{"formula": "AgAlO2", "sg": "I-42d", "xc": "BLYP", "remark": "doubtful: it includes the strain energy of another functional's geometry", "E_f [eV per atom]": -2.1}